First-principles data

non-crystalline In–Ga–Zn oxide with [In]:[Ga]:[Zn] = 1:3:2, In atom (neighbours O at 2.01, 2.04, 2.06 and 2.10 Å; nearest metal Zn at 2.88 Å; 4.49 Å from the defect) at an O vacancy (charge +1; the missing O was bonded to 2 Ga and 1 Zn; nearest metals Ga at 1.7 Å, Zn at 2.9 Å, Ga at 3.0 Å, Ga at 3.1 Å and Ga at 3.3 Å); LAK on r2SCAN geometries (remark: a learned potential made the glass; this form is never the stable one in HSE06); l = 0 component of the spin population in the atom's PAW augmentation sphere: 0.007 electrons; α minus β p-electron population in the atom's PAW sphere: 0.004 electrons; d spin density integrated over the atom's PAW sphere: 0.000 electrons
a-InZnO (In:Zn = 1:1), In atom (with a share of the trapped electrons; neighbours O at 2.06, 2.23, 2.24 and 2.26 Å; nearest metal Zn at 2.73 Å; 4.39 Å from the defect) at interstitial H (charge -1; as a hydroxyl; nearest metals Zn at 2.4 Å, Zn at 2.5 Å, In at 2.5 Å, In at 2.6 Å and In at 2.7 Å); HSE06 ΔSCF on r2SCAN geometries (remark: not checked against measurements; a learned potential made the glass; it may ionize in a larger cell; metals trap two of the electrons, and in HSE06 such forms are almost never as stable as charge +1; includes a lasting rearrangement of the glass; without the cell's charged background, about 0.2 eV higher per unit of positive charge); core-electron binding energy shift ΔCEBE of In 3d from the In mean in the defect-free film: -0.57 eV